First-principles data

[r2SCAN] Au3Pd in I4/mmm, (213) surface: workfunction = 5.1 eV
[r2SCAN] Ga8RuSc2 in P4/mmm, (101) surface: workfunction = 4.1 eV
[r2SCAN] ZrSn2 in Fddd, (010) surface: workfunction = 4.4 eV
[r2SCAN] RhSi in Pnma, (011) surface: workfunction = 4.7 eV
[r2SCAN] Mn2FeGe3 in Cmmm, (010) surface: workfunction = 4.6 eV
[r2SCAN] InN2Y3 in P6_3/mmc, (10-12) surface: workfunction = 3.0 eV
[r2SCAN] BeHf6N4 in Cmcm, (110) surface: workfunction = 3.4 eV
[r²SCAN+rVV10] Bi4Cd3Sb2 in P-1, (01-2) surface: workfunction = 4.2 eV
[r²SCAN+rVV10] La3Pt4In7 in C2/m, (001) surface: workfunction = 4.0 eV
[r2SCAN] Mo3Si3W2 in Ibam, (011) surface: workfunction = 4.6 eV
[r2SCAN] Ga2Nb3Ni3 in Cmcm, (001) surface, no spin: workfunction = 4.7 eV
[r2SCAN] GdLaO2 in I4_1/amd, (001) surface: workfunction = 3.1 eV
[r2SCAN] B2OsSc in Pnma, (100) surface: workfunction = 3.2 eV
[r2SCAN] Nb3Tc in P4/mmm, (114) surface: workfunction = 3.7 eV
[PBEsol] YHf2B6 in P6/mmm, (10-12) surface: workfunction = 3.8 eV
[r2SCAN] MoRu2 in C2/m, (20-1) surface: workfunction = 4.8 eV
[r²SCAN+rVV10] AlLu2Ni2 in Immm, (001) surface, no spin: workfunction = 2.6 eV
[r2SCAN] Ta4NiAl in P4/mcc, (101) surface, no spin: workfunction = 4.3 eV
[r2SCAN] Ir2La2Si in C2/c, (110) surface: workfunction = 2.3 eV
[r²SCAN+rVV10] Hg4In5Se in R-3m, (10-2) surface: workfunction = 4.1 eV
[r²SCAN+rVV10] Ca2GePd3 in R-3m, (11-23) surface: workfunction = 3.5 eV
[PBEsol] Ta3B2 in P4/mbm, (100) surface: workfunction = 4.2 eV
[r2SCAN] NiSi2Tm in Cmcm, (110) surface, no spin: workfunction = 3.4 eV
[r2SCAN] TcSi in P213, (201) surface: workfunction = 4.5 eV